crystal & case & functional & remark & result \\
\hline
gaseous methylhydrazine (MeNHNH2) & N atom (bonded to H, N and C), isolated molecule & CCSD(T) with a fixed core hole on r2SCAN+rVV10 geometries & - & core-level N 1s binding-energy shift (relative to N bonded to 3 H in gaseous NH3) 0.18 eV \\
cubic BN & Mg_B–Si_B, charge 0, atom: N with 2 B at 1.51 Å, 1 Si at 1.64 Å and 1 Mg at 1.85 Å, 1.6 Å from the defect & PBEsol ΔSCF on r2SCAN geometries & such values missed their lab check & core-level N 1s binding-energy shift (relative to the perfect crystal) -0.85 eV \\
pseudomorphic Al0.25Ga0.75N layer on a GaN(0001) substrate & N atom (bonded to 4 Ga at 1.95 to 2.00 Å; 3.1 Å from the defect's centre; 6.2 Å into the GaN from the interface at the N face (000-1) of GaN) at an N vacancy (charge 0; spin moment 1 μB; 6.2 Å into the GaN from the interface at the N face (000-1) of GaN) in a stack & r2SCAN ΔSCF on HSE06 geometries & atoms' shifts narrowly missed their lab check; one small model of the interface; the alloy is an ordered stand-in; the mean of any spin-split line & core-level N 1s binding-energy shift (relative to the same atom without the defect) 0.00 eV \\
AlN & Sc_Al–V_N, charge +1, atom: N with 3 Al at 1.87 to 1.88 Å and 1 Sc at 2.02 Å, 2.0 Å from the defect & PBEsol ΔSCF on r2SCAN geometries & such values missed their lab check & core-level N 1s binding-energy shift (relative to the perfect crystal) 0.16 eV \\
amorphous SiO2 with 4.1 F per nm² & N atom (bonded to 2 C and Hf; N-C 1.45 to 1.46 Å, N-Hf 2.09 Å) of intact adsorbed HfCp(NMe2)3, coverage 0.69 per nm² & PBEsol ΔSCF on r2SCAN+rVV10 geometries & not checked against measurements; one small patch, and a learned potential made the glass; the surface is metastable, as it has a lower form & core-level N 1s binding-energy shift (relative to N bonded to 2 C and Hf in gaseous HfCp(NMe2)3, a mean over 3 such atoms) 0.41 eV \\
TiN(111), with a full layer of NH in the places of the next N & N atom (in C7H13N2Ti; bonded to 2 H and Ti; accepting an H bond from N, donating an H bond to N) of the adsorbed product of the step N-Ti(C5H5)(NMe2)2* + NH3 → N-Ti(C5H5)(NH2)(NMe2)* + HNMe2 (earlier: TiCp(NMe2)3 binds at N-H and loses NMe2 as HNMe2), coverage 1.08 per nm² & PBEsol ΔSCF on r2SCAN+rVV10 geometries & not checked against measurements; an idealized termination; the product may have lower forms; the hole is probably overscreened in this small cell & core-level N 1s binding-energy shift (relative to N bonded to 3 H in gaseous NH3, after adding the adsorbate-free surface's work function) -4.78 eV \\
Ir(111) with a quarter monolayer of O adsorbed at fcc hollows in a (2×2) pattern & N atom (bonded to 2 C and Zr; N-C 1.45 Å, N-Zr 2.11 Å) of intact adsorbed ZrCp(NMe2)3, coverage 0.98 per nm² & RPBE ΔSCF on r2SCAN+rVV10 geometries & not checked against measurements; the hole is probably overscreened in this small cell; a charge-transfer final state, so the main line may lie higher & core-level N 1s binding-energy shift (relative to N bonded to 2 C and Zr in gaseous ZrCp(NMe2)3, a mean over 3 such atoms, after adding the adsorbate-free surface's work function) 0.07 eV \\
hydroxylated β-Ga2O3(010), with 5.8 terminal OH and 5.8 bridging OH per nm² & N atom (in C4H13N2OSn; bonded to 2 C and Sn) of the adsorbed product of the step O-Sn(NMe2)3* + H2O → O-Sn(NMe2)2(OH)* + HNMe2 (earlier: Sn(NMe2)4 binds at O-H and loses NMe2 as HNMe2), coverage 0.73 per nm² & r2SCAN ΔSCF on r2SCAN+rVV10 geometries & not checked against measurements; the product may have lower forms & core-level N 1s binding-energy shift (relative to N bonded to 2 C and Sn in gaseous Sn(NMe2)4) -0.28 eV; initial-state part of the N 1s shift (relative to N bonded to 2 C and Sn in gaseous Sn(NMe2)4) 0.48 eV; final-state (screening) part of the N 1s shift (relative to N bonded to 2 C and Sn in gaseous Sn(NMe2)4) -0.76 eV \\
Si0.5Ge0.5(100)(2×1) surface with one hydrogen atom bonded to each end of every dimer & N atom (in NH2; bonded to 2 H, and to Si of the surface) of reacted NH (turned into NH2 (with H from the slab, on Si)), coverage 0.82 per nm² & PBEsol ΔSCF on r2SCAN+rVV10 geometries & not checked against measurements; one random arrangement of the alloy; other products may be lower & core-level N 1s binding-energy shift (relative to N bonded to 3 H in gaseous NH3) -2.46 eV \\
pristine copper (111) substrate & N atom (bonded to 2 C and As; one of 2 alike) of intact adsorbed As(NMe2)3, coverage 1.14 per nm² & RPBE ΔSCF on r2SCAN+rVV10 geometries & not checked against measurements; the hole is probably overscreened in this small cell & core-level N 1s binding-energy shift (relative to N bonded to 2 C and As in gaseous As(NMe2)3, after adding the adsorbate-free surface's work function) -0.07 eV \\
OH-terminated amorphous InGaZnO4 (6.9 OH nm⁻²) & N atom (in C4H12N2Sn; bonded to 2 C and Sn; one of 2 alike) of the adsorbed product of the step O-H* + O-Sn(NMe2)3* → (O)2Sn(NMe2)2* + HNMe2 (earlier: Sn(NMe2)4 binds at O-H and loses NMe2 as HNMe2), coverage 0.86 per nm² & HSE06 ΔSCF on r2SCAN+rVV10 geometries & not checked against measurements; one small patch, and a learned potential made the glass; the surface is metastable, as it has a lower form; the product may have lower forms & core-level N 1s binding-energy shift (relative to N bonded to 2 C and Sn in gaseous Sn(NMe2)4) -0.98 eV \\
Si3N4 on the polar planes of Al0.25Ga0.75N & N atom (bonded to 1 N at 1.64 Å, 2 Si at 1.77 to 1.82 Å and 1 Ga at 2.06 Å; 2.7 Å from the defect's centre; 1.4 Å into the amorphous Si3N4 from the interface at the metal face (0001) of Al0.25Ga0.75N) at an N dangling bond (backed by two Si and one Ga) (charge +1; 1.3 Å into the amorphous Si3N4 from the interface at the metal face (0001) of Al0.25Ga0.75N) in a stack & r2SCAN ΔSCF on HSE06 geometries & atoms' shifts narrowly missed their lab check; one small model of the interface; includes a wider rearrangement of the stack & core-level N 1s binding-energy shift (relative to the same atom without the defect) 2.42 eV \\
α-quartz GeO2 & N_O–N_O, charge 0, atom: N with 1 N at 1.50 Å and 2 Ge at 1.85 to 1.86 Å, part of the defect & r2SCAN ΔSCF & such values missed their lab check & core-level N 1s binding-energy shift (relative to N on O's site at charge -1) 3.60 eV; initial-state part of the N 1s shift (relative to N on O's site at charge -1) 3.52 eV; final-state (screening) part of the N 1s shift (relative to N on O's site at charge -1) 0.08 eV \\
clean (0001) surface of β-Si3N4 & N atom (bonded to 2 C and Sn, and to Si of the surface; one of 2 alike) of intact adsorbed Sn(NMe2)4, coverage 0.67 per nm² & HSE06 ΔSCF on r2SCAN+rVV10 geometries & not checked against measurements; the surface is metastable, as it has a lower form & core-level N 1s binding-energy shift (relative to N bonded to 2 C and Sn in gaseous Sn(NMe2)4) 1.65 eV \\
SiO2/Si3N4 interface & N atom (bonded to 2 Si at 1.67 to 1.73 Å and 1 Al at 1.85 Å; bonded to the added Al; 2.9 Å into the amorphous Si3N4 from the interface) at a Si dangling bond (backed by three N) with Al in place of the Si (charge -3; spin moment 1 μB; 2.1 Å into the amorphous Si3N4 from the interface) in a stack & HSE06 ΔSCF & atoms' shifts narrowly missed their lab check; one small model of the interface; the mean of any spin-split line & core-level N 1s binding-energy shift (relative to the same atom without the defect) -2.78 eV \\
hydroxylated α-Al2O3(0001) surface with 15.3 bridging OH groups per nm² & N atom (in NH; bonded to H, and to O of the surface; donating an H bond to O) of reacted atomic N (turned into NH (with H from the slab, on O)), coverage 0.73 per nm² & r2SCAN ΔSCF on r2SCAN+rVV10 geometries & not checked against measurements; other products may be lower; less sure, as electrons probably drifted into a level that the hole pulls down; about the mean of a spin-split line & core-level N 1s binding-energy shift (relative to N bonded to 3 H in gaseous NH3) -1.80 eV; final-state (screening) part of the N 1s shift (relative to N bonded to 3 H in gaseous NH3) -2.55 eV \\